First-principles data

1. 4H-SiC in P63mc, B on C's site next to B on C's site, 4H polytype, charge +1, spin 1/2, on the quasi-cubic site of C and the quasi-cubic site of C, about C1 symmetry, nucleus: C with 4 Si at 1.88 to 1.90 Å, 2.97 Å from the atom with the most spin: HSE06 (remark: probably depends on the cell's size) isotropic ¹³C hyperfine coupling constant 20.5 MHz, ¹³C anisotropic hyperfine parameter b (A∥ = a + 2b) 13.3 MHz, Voronoi spin population of the atom 0.128 electrons, spin-up minus spin-down s occupation in the atom's PAW sphere 0.005 electrons, p-orbital spin population in the atom's PAW sphere 0.078 electrons